First-principles data

HfTi5Ga6 [Immm], neutral Ga vacancy (next to 4 Ga, 2 Hf and 6 Ti), 36-atom cell, from the pure elements | r2SCAN meta-GGA | E_f 2.4 eV
Ag4CuIn [P4/mmm], (110) surface, 6.3 Å film | r2SCAN+D3(BJ) (remark: doubtful) | electronic DOS in a window of about ±0.2 eV centered on the Fermi energy 0.446 states/eV per atom
LiCaAlN2 [P2_1/c], Bi on the Ca site, 1/8 substitution | AM05 | total magnetic moment per cell 0.998 μB | maximum site-projected spin moment 0.266 μB
beta-silver aluminum oxide, Ru on the Ag site, 1/8 substitution | DFT (PBEsol) | ΔE_sub 3.1 eV
trinickel aluminide (Ni3Al) [Pmmn], (100) facet, film 6.1 angstroms in thickness | r2SCAN meta-GGA | electronic DOS in a window of about ±0.2 eV centered on the Fermi energy 1.419 states/eV per atom
ZrS3 [P21/m], sheet, 1 layer | r2SCAN+D3(BJ) | electron affinity 4.8 eV
HfPd2Cu [P4/mmm], neutral Cu-site vacancy, vs. pure elements, 32 atoms/cell | DFT (PBEsol) | E_f 0.9 eV
Ti2RuB2 [P4/mbm], neutral Ru on the Ti site, 30 atoms per supercell | DFT-LDA | electronic DOS in a window of about ±0.4 eV centered on the Fermi energy 0.431 states/eV per atom
Lu2Cu2Co2AsP3 [C2] | SevenNet-l3i5 (machine-learned potential) | bulk modulus B 129 GPa
Fe3Ir13 [Amm2] | r2SCAN meta-GGA | electronic DOS in a window of about ±0.4 eV centered on the Fermi energy 0.873 states/eV per atom | spin polarisation of the electronic states near the Fermi level 2.33 % | maximum site-projected spin moment 3.251 μB
Li2ZnSi [P6_3/mmc], (0001) facet, film 16.3 angstroms in thickness | rVV10 | electronic DOS in a window of about ±0.2 eV centered on the Fermi energy 0.089 states/eV per atom
Pb5Sn3Te8 [Cmmm] | optB86b-vdW | calculated electronic gap between occupied and empty levels 0.139 eV
V5Cr3, slab cut parallel to the (110) plane, thickness ≈ 8 Å | DFT-LDA | electronic DOS in a window of about ±0.2 eV centered on the Fermi energy 1.101 states/eV per atom
PtAu4Ag [Cmmm], neutral Au on the Pt site, 36 atoms per supercell | DFT (PBEsol) | electronic DOS in a window of about ±0.4 eV centered on the Fermi energy 0.299 states/eV per atom
Bi3TeSe3 [P2_1/m], (010) facet, film 10.1 angstroms in thickness | r2SCAN meta-GGA | work function 4.2 eV
Pt3Au2 [P-3m1], neutral Pt vacancy (next to 6 Au and 6 Pt), 35-atom cell, Au-rich | r2SCAN meta-GGA | E_f 1.2 eV
Ir2AuSi2 [I4/mmm], (101) facet, film 10.4 angstroms in thickness | HSE06 hybrid DFT | electronic DOS in a window of about ±0.2 eV centered on the Fermi energy 0.217 states/eV per atom
CaFeCoC2 [I-4m2], (100) facet, film 10.2 angstroms in thickness | HSE06 hybrid DFT | calculated electronic band gap 0.0 eV
δ3-molybdenum mononitride | r2SCAN+SOC | electronic DOS in a window of about ±0.4 eV centered on the Fermi energy 0.363 states/eV per atom
Li2SrSnSe4 [I-42m], (100) surface, 7.0 Å film | HISS+SOC | calculated electronic band gap 3.5 eV
Pt2PdNi3 [P3m1] | WC | electronic DOS in a window of about ±0.2 eV centered on the Fermi energy 1.561 states/eV per atom | spin polarisation of the electronic states near the Fermi level -67.40 % | maximum site-projected spin moment 0.827 μB
ilmenite-type calcium tin oxide, Co on the Ca site, 1/8 substitution | r2SCAN+rVV10 | ΔE_sub 5.2 eV
BaScP2O8 [P-3m1], neutral Li interstitial, 36-atom cell | HSEsol | electronic DOS in a window of about ±0.4 eV centered on the Fermi energy 0.507 states/eV per atom
In2Al5P2As5 [R3m] | r2SCAN+D4 (remark: doubtful: it includes the strain energy of another functional's geometry) | formation energy from the elements -0.5 eV atom⁻¹
Pb4CdTe5 [C2/m], (100) surface, 15.4 Å film | r2SCAN meta-GGA | IP 4.7 eV
MnFeBr4 [R-3m], neutral Br-site vacancy (next to 3 Fe), 24 atoms per supercell | rVV10 (remark: doubtful: the cell, or its vacuum, may be too small for this result) | electronic DOS in a window of about ±0.4 eV centered on the Fermi energy 0.254 states/eV per atom
Sc3Ru2IrAl3 [P-62m], (10-10) facet, film 17.6 angstroms in thickness | r2SCAN+SOC | work function 3.4 eV
VW2Ge3Si3 [I4mm], Al on the Ge site (next to 1 Ge, 4 Si, 1 V and 4 W), 1/12 substitution | DFT (PBEsol) | electronic DOS in a window of about ±0.4 eV centered on the Fermi energy 0.298 states/eV per atom
Ag6ZnGa [P4/mmm], neutral native Zn interstitial, vs. pure elements, 32 atoms/cell | SOGGA (remark: doubtful: it includes the strain energy of another functional's geometry) | E_f 1.3 eV
YPtNi [P31m] | PBEsol+DMFT | long-time d-shell moment in the paramagnet (maximum over sites) 0.062 μB | largest instantaneous d-shell moment m_inst 0.999 μB
lithium arsenide (Li3As) [P6_3/mmc], neutral Ar interstitial, 24 atoms per supercell | HSE06 hybrid DFT | calculated width of the largest electronic gap close to EF 1.028 eV | calculated electronic gap between occupied and empty levels 1.028 eV
Pt3Sn4 [C2/m], (001) facet, film 10.8 angstroms in thickness | mBEEF | electronic DOS in a window of about ±0.2 eV centered on the Fermi energy 0.493 states/eV per atom